Computed values

When the (100) face of cubic Co21Ge2B6 (space group Fm-3m) is calculated with r2SCAN, the surface formation energy is 2.30 J/m².

When the (011) face of orthorhombic CaBaRb4H8 (space group Pmna) is calculated with r2SCAN, the surface formation energy is 0.23 J/m².

We ran r2SCAN on the (10-13) face of hexagonal Nb3YSe6 (space group P6322) (remark: may be polar) and found that its surface formation energy is 1.02 J/m².

We ran r2SCAN on the (100) face of pyrite-type PtO2 and found that its surface formation energy is 1.85 J/m².